DFT results

BaMgZrSe4 (space group P4/nbm), biaxially strained by +2.4% in the (001) plane by r²SCAN (remark: without LO-TO splitting) → top zone-centre optical mode 338 1/cm
NbBSe (space group R-3m) by optB86b-vdW → computed band gap E_g 0.00 eV
Na2SrPbBr6 (space group R3) by GGA-PBEsol → V/N 32.9 Å3/atom
ordered CsMg0.5Cd0.5Br3 (space group Fm-3m) by GGA-PBEsol → formation enthalpy -1.57 eV per atom
BeCdO2 (space group I-42d), at 12 GPa by MS-PBEl → computed band gap E_g 1.83 eV
WNbC2 (space group Pmm2), on the lattice of WMoC2 by r2SCAN-L → computed band gap E_g 0.00 eV
NaMg2AlS4 (space group I-42m) by AM05 → electron effective mass 0.27 mₑ
HfRu2Ga (space group P4/mmm) by LDA → V/N 14.5 Å3/atom
Ga2Al3O8 (space group C2/m), -2% biaxial strain in the (010) plane by TASK → computed band gap E_g 0.00 eV
ordered Sc0.25Ga0.25Al0.5N (space group P-42m), -4.5% strain along [001], no Poisson relaxation by DD-r2SCANH → computed smallest valence-to-conduction band gap at the same k-point 5.300 eV
Mo4Rh3Pt (space group Cmm2) by GGA-PBEsol → bulk modulus K 299 GPa
BaMg2O3 (space group Immm), biaxially strained by -0.8% in the (100) plane by r²SCAN → V/N 13.1 Å3/atom
NiAs-type MgSe (space group P63/mmc) by r²SCAN (remark: without LO-TO splitting) → top zone-centre optical mode 374 1/cm
Sc2O2Se (space group P-3m1), -3% axial strain in the [0001] direction by LC-ωPBE → computed band gap E_g 7.37 eV
Ba2I3Br (space group P-4m2) by r2SCAN+D3(BJ) → reciprocal of the direction-averaged inverse hole effective mass 0.796 mₑ, Γ-point frequency of the computational cell's topmost phonon branch 100.2 1/cm, mixing enthalpy with respect to Fm-3m BaI2 and Fm-3m BaBr2 19.17 meV/atom
Au3Cu (space group I4/mmm), biaxially strained by +2.4% in the (100) plane by HSE06 → minimum optical phonon frequency ω_min at the Γ point (imaginary modes negative) 70.13 1/cm
Y2AlAg (space group Fm-3m) by PET-OMAD-S (machine-learned potential) → formation enthalpy -0.37 eV per atom
Ca6Se4S (space group C2) by HSE06 → Γ-point frequency of the computational cell's topmost phonon branch 250.5 1/cm, mixing enthalpy with respect to C2/m Ca6S5 and C2/m Ca6Se5 4.786 meV/atom
Ca4MgTe5 (space group Immm), +2% (001) biaxial strain, out-of-plane dimension fixed by HISS → computed band gap E_g 2.82 eV
ordered Hg0.4Zn0.6S0.8Se0.2 (space group Imm2) by rMS-RPBEl → electron effective mass 0.10 mₑ
WMo2 (space group P-1), biaxially strained by -1.5% in the (010) plane by LDA → computed band gap E_g 0.00 eV
MgAl2TiO6 (space group R3), -3.6% uniaxial strain along [0001] by MACE-MPA-0 (machine-learned potential) → strain energy 10.67 meV/atom, axial stress under uniaxial loading (tensile positive) -9.759 GPa
NbTe2 (space group R3m) by r2SCAN+D3(BJ) → minimum optical phonon frequency ω_min at the Γ point (imaginary modes negative) 100.8 1/cm
zinc-blende AlP (space group F-43m), biaxially strained by -3% in the (111) plane by PET-OMAD-S (machine-learned potential) → V/N 19.6 Å3/atom
Zr2TiAg (space group P42/mmc) by HSE06 → electronic DOS in a window of about ±0.2 eV centered on the Fermi energy 0.750 states/eV per atom
HfMoS3Te (space group P3m1), at 4 GPa by r2SCAN+D3(BJ) → electronic DOS in a window of about ±0.2 eV centered on the Fermi energy 0.593 states/eV per atom
Cu3Au2Sn (space group C2/m) by r2SCAN-L → electronic DOS in a window of about ±0.2 eV centered on the Fermi energy 0.305 states/eV per atom
ZrO2 (space group P42/nmc), biaxially strained by +1% in the (100) plane by GGA-PBEsol → strain energy 1.748 meV/atom, mean biaxial stress (tension positive) 2.788 GPa
Ga2Al4N3As3 (space group Pmm2) by r²SCAN → electronic DOS in a window of about ±0.4 eV centered on the Fermi energy 0.059 states/eV per atom
Mo4N3 (space group Cmmm) by GGA-PBEsol → minimum optical phonon frequency ω_min at the Γ point (imaginary modes negative) 161.0 1/cm
SrCa2LaRu (space group P4/mmm) by HSE06 → V/N 36.5 Å3/atom
BaFe2C2 (space group I4/mmm), +3% (001) biaxial strain, out-of-plane dimension fixed by revTPSS → electronic DOS in a window of about ±0.2 eV centered on the Fermi energy 0.536 states/eV per atom